Simulation summary

Within LDA, K4Na4O2I3Cl (Amm2) is found to have a mean electron mass of 0.32 electron masses.
Within GGA-PBEsol, MgZn4O5 (Imm2) is found to have a mean electron mass of 0.19 electron masses.
A freestanding sheet of AlCl3 (aluminium chloride) (#12) (2L) was studied in r²SCAN+D3(BJ) (remark: doubtful), where its mean electron mass equals 1.13 electron masses.
K2Mg2SbAs (#74) was studied in r²SCAN, where its mean electron mass equals 0.18 electron masses.
Cs4Sn3PbF12 (#229) was studied in GGA-PBEsol, where its mean electron mass equals 0.34 electron masses.
Ti2Sn3S10 (#12) was studied in PBE+D3(BJ), where its mean electron mass equals 0.91 electron masses.
Within SCAN, Zr2Si2SO7 (#8) is found to have a mean electron mass of 1.85 electron masses.
Within r²SCAN+D3(BJ), a freestanding sheet of GaTe (gallium telluride) (#160) (3L) is found to have a mean electron mass of 0.26 electron masses.
A sheet of α-GeSe (Pnma) (3 layers) was studied in LDA, where its mean electron mass equals 0.17 electron masses.
Sb2Te3 (antimony(III) telluride) (#62) was studied in PBEsol+D3 (remark: doubtful), where its mean electron mass equals 0.20 electron masses.
Within GGA-PBE, Sc2TiSiO7 (Cm) (remark: doubtful) is found to have a mean electron mass of 3.17 electron masses.
BiSbS3 (#8) was studied in rev-vdW-DF2, where its mean electron mass equals 0.22 electron masses.